Computed values

[r2SCAN meta-GGA] B-Nb2O5, Cu_Nb: Q_Bader(Cu), q = +1 = 1.36 e, Q_Bader(Cu), q = -2 = 1.56 e, Q_Bader(Cu), q = -3 = 1.36 e, Q_Bader(Cu), q = -4 = 1.08 e
[r2SCAN meta-GGA] cubic ordered Ga0.75Al0.25P in P-43m, Cu_Al, atomically ordered alloy (remark: this charge state isn't settled): Q_Bader(Cu), q = 0 = 0.38 e